Simulation summary

| compound | system | functional | remark | result |
|---|---|---|---|---|
| atomic I adsorbed on Si-terminated C54-TiSi2(111) precovered with 3.7 N(CH3)2 per nm² | in-plane cell area 1.36 nm² | r2SCAN+rVV10//rev-vdW-DF2 | the same calculation in rev-vdW-DF2 missed its lab check on clean surfaces | E_ads (negative if bound) -2.33 eV; ΔE_ads relative to the clean surface (positive = weaker adsorption) 0.13 eV |
| PF3 adsorbed on Si-terminated PtSi(011) (axes b < a < c) precovered with 12.7 Pt per nm² | 1.58 nm² cell | optB88-vdW//rev-vdW-DF2 | the same calculation in rev-vdW-DF2 missed its lab check on clean surfaces; the surface itself rearranges; the layer rearranges into a lower form than its reference; an adsorbed state may be short-lived; the layer has a lower arrangement that the search missed; the layer is metastable | E_ads (negative if bound) -1.48 eV |
| MoCl₅ adsorbed on O-precovered Mo(321) with 10.8 O atoms per nm² | in-plane cell area 1.11 nm² | RPBE//rev-vdW-DF2 | the same calculation in rev-vdW-DF2 missed its lab check on clean surfaces; the layer rearranges into a higher form than its reference, and a lower one may exist; an adsorbed state may be short-lived; it may split as it lands | E_ads (negative if bound) -1.08 eV |
| MoCl₅ on the α-cristobalite SiO₂(101) facet with 4.9 Si–CH₃ moieties per nm² | molecular adsorption, coverage 0.61 nm⁻² | HSE06-D3//r2SCAN+rVV10 | not checked against measurements; at best metastable, as a reacted form is lower in r2SCAN+rVV10 | adsorption energy E_ads (negative = exothermic) -0.53 eV |
| Ti(OMe)4 adsorbed on bare monoclinic HfO2(-111) | molecular adsorption, coverage 0.76 nm⁻² | r2SCAN+rVV10 | not checked against measurements; counts from the monomer, though the vapour can be largely dimers | adsorption energy E_ads (negative = exothermic) -3.92 eV |
| Ir(Me-amd)(CO)2 adsorbed on Ir(111) precovered with 23.0 B per nm² | 1.61 nm² cell, Me-amd: N,N'-dimethylacetamidinate | r2SCAN+rVV10//rev-vdW-DF2 | the same calculation in rev-vdW-DF2 missed its lab check on clean surfaces; the layer has a lower arrangement that the search missed; the search may have missed a lower arrangement of the layer | E_ads (negative if bound) -3.36 eV |
| HBr on fluorine-treated MgO(111), bridging F density 13.1 nm⁻² | molecular adsorption, coverage 1.09 nm⁻² | r2SCAN+rVV10 | not checked against measurements | adsorption energy E_ads (negative = exothermic) -0.14 eV |
| Ru(dmbd)(CO)3 adsorbed on Al-terminated RuAl(100) precovered with 16.1 H per nm² | 1.61 nm² cell, dmbd: 2,3-dimethylbutadiene | optB88-vdW//rev-vdW-DF2 | the same calculation in rev-vdW-DF2 missed its lab check on clean surfaces | E_ads (negative if bound) -2.48 eV; ΔE_ads relative to the clean surface (positive = weaker adsorption) -1.04 eV |